Simulation summary

formula & case & method & remark & result \\
\hline
gas-phase dissociative ionization e⁻ + Ru(CO)3(tBu-dad) → Ru(CO)2(tBu-dad) + CO⁺ + 2 e⁻ & tBu-dad: 1,4-di-tert-butyl-1,4-diazabutadiene & PBE0-D3(BJ)//ωB97X-D3(BJ) & not checked against measurements; a ground state's spin is unsure & thermochemical onset at 0 K 15.54 eV \\
the aqueous cleavage of the Si-N bond of SiH3-NHSiH3 (a cluster model of hydrogen-rich nitride or polysilazane) by F⁻ & 3 further explicit waters, etchant at 1 mol/L, associative path & ωB97M-V/C-PCM//B3LYP-D4 & this method missed its lab check & free energy of the pre-reaction complex with respect to the isolated reactants at 25 °C 25.4 kJ mol⁻¹; ΔG‡(TS1) vs. separated reactants (Si–F formation, 25 °C) 36.7 kJ mol⁻¹; relative free energy ΔG of the adduct IM1 at 25 °C (separated reactants taken as zero) 37.5 kJ mol⁻¹; Gibbs free energy of the second transition state (H transfer) relative to the separated reactants at 25 °C 61.4 kJ mol⁻¹; G_rel of intermediate 2 (adduct, 25 °C, reference: reactants at infinite separation) 52.8 kJ mol⁻¹; ΔG of the product complex vs. separated reactants (25 °C) 7.1 kJ mol⁻¹ \\